rev-vdW-DF2//r2SCAN+rVV10 predicts that the etch step (*Si)3Si• + NF3(g) → (*Si)3SiF + NF2(g) (the dangling bond taking F from NF3) on F-terminated Si(111) with one F per top-layer Si atom (periodic surface cell, 1.15 nm² in area) (remark: not checked against measurements) has an initial-state adsorption energy E_ads (negative values indicate binding) of -0.16 eV, an overall reaction energy, separated reactants to separated products of -2.95 eV, an E(adsorbed products) − E(separated reactants) of -3.04 eV and a ΔE_des of the gaseous product of 0.09 eV.